Simulation summary

NiSeO₄ [Cmcm, orthorhombic] by GW (G0W0@r²SCAN) → computed band gap 4.48 eV
Ti₄Co₄Si₇ [I4/mmm, tetragonal] by HSE06 → computed band gap 0.00 eV
Ca3Mg7Ag2 [R-3m] by r2SCAN → computed band gap 0.00 eV
Pd₄PtZn₃ [Pmmm, orthorhombic] by r2SCAN → computed band gap 0.00 eV
LaZn5 [Cmmm] by r2SCAN → computed band gap 0.00 eV
SrCd₂Cl₆ [P-31m, trigonal] by HSE06 → computed band gap 5.30 eV
Nb₄Ru₇Ge₆ [Im-3m, cubic] by r2SCAN → computed band gap 0.00 eV
Ba₂BiOsO₆ [R-3, rhombohedral] by r2SCAN → computed band gap 1.15 eV
SrMg3TiN4 [Cm] by HSE06 → computed band gap 3.37 eV
Cs₂Mo₂O₅(HAsO₄)₂·H₂O [P-1, triclinic] by HSE06 → computed band gap 5.01 eV
K2TlCdF5 [Immm] by HSE06 → computed band gap 6.01 eV
Ag₅InCl₁₂ [P-1, triclinic] by r²SCAN+rVV10 → computed band gap 0.07 eV